DFT results

| compound | space group | case | functional | remark | energy of formation [eV] |
|---|---|---|---|---|---|
| zinc germanium nitride | R3̄m | neutral Ge vacancy (V(Ge)), 28-atom cell, from the pure elements | DFT-r2SCAN | - | 5.15 |
| α-lithium gallium oxide | R3̄m | neutral Li-on-Ga antisite defect (Li(Ga)), 28-atom cell, from the pure elements | DFT-PBE | doubtful: it includes the strain energy of another functional's geometry | 3.74 |
| LuIn2GaO6 | R3 | neutral Ga vacancy, 40-atom cell, from the pure elements | RPBE | doubtful: it includes the strain energy of another functional's geometry | 9.19 |
| La₂Al₂I | P6₃/mmc | neutral I vacancy (V(I)), 40-atom cell, from the pure elements | r²SCAN+D3(BJ)-ATM | - | 4.51 |
| SbSeBr | Pnma | neutral Sb vacancy, 24-atom cell, from the pure elements | DFT (LDA) | doubtful: it includes the strain energy of another functional's geometry | 2.44 |
| Na₂SrCdSb₂ | Pmc2₁ | neutral Cd vacancy (V(Cd)), 24-atom cell, from the pure elements | DFT-PBEsol | - | 1.78 |
| Li₂TaNbO₆ | R3 | neutral Li vacancy (V(Li)) (site 2 of 2), 40-atom cell, from the pure elements | PET-OMat-S (machine-learned potential) | - | 4.17 |
| In2GaN3 | Imm2 | neutral H interstitial, 30-atom cell, from the pure elements | SevenNet-l3i5 (machine-learned potential) | - | 0.24 |
| Ge₃Si₃N₈ | P6̄ | neutral Si vacancy (V(Si)), 28-atom cell, from the pure elements | DFT-PBE | - | 11.26 |
| In₄Ga₄As₇Sb | Amm2 | neutral As vacancy (V(As)) (site 3 of 5), 32-atom cell, from the pure elements | PBEsol+D3(BJ) | doubtful: it includes the strain energy of another functional's geometry | 2.79 |
| Ga2S2Te | I41md | neutral Ga interstitial, 30-atom cell, from the pure elements | PBE+D3(BJ) | - | 1.83 |
| CSi₃ | P4̄m2 | neutral Si vacancy (V(Si)) (next to 2 C), 32-atom cell, Si-rich | DFT-PBEsol | - | 0.76 |